Compound; Symmetry; Theory; Remark; net spin moment [μB/atom]
Dy2Cd3; Cmcm; r²SCAN; "4f moments left out; the magnetic order is undecided"; 0.0
Sr3Fe2O5; Immm; r2SCAN+rVV10; -; 0.0